Ga3 Ta2 (space group C2/m, no. 12) | r2SCAN meta-GGA | E$_f$ -0.18 eV atom⁻¹
Cd1 Ir1 O6 Te1 (space group P-31c, no. 163) | r2SCAN meta-GGA | effective mass of conduction electrons within the a–b plane 2.0 m_e | electron effective mass along [001] 6.8 m_e
Nb5Ge3 (space group I4/mcm) | r2SCAN meta-GGA | CIELAB lightness 78 | CIE a* 1 | CIE 1976 b* coordinate 3 | CIELAB chroma C* 3
Bi3 F1 O4 (space group C2, no. 5) | r2SCAN meta-GGA | electron effective mass 0.69 m_e